Compound & System & Method & Remark & Result \\
\hline
diffusion of the Si vacancy along the coincidence interface of tetragonal MoSi2(110) with Ti-terminated TiN(111) & matched at 4:9 surface cells, rotated by 0.1°, TiN strained by 0.9% and 0.6% & RPBE & the same calculation in r2SCAN missed its lab check; an idealized interface & E$_m$ along [-111] 1.57 eV; migration energy in the plane, orthogonal to [-111] 1.57 eV; lowest activation energy for migration along the boundary minus that in the bulk 1.04 eV; migration barrier in the easiest direction minus the bulk's, plus the segregation energy -0.28 eV \\
Al adatom on Al/Lu-terminated C15 Al2Lu(110) & ideal cut, lowest-energy termination & PBEsol & the same calculation in r2SCAN missed its lab check on pure metals' adatoms; a lower path may exist; this ideal face wouldn't be stable in equilibrium & activation energy for migration across [-110] 1.91 eV \\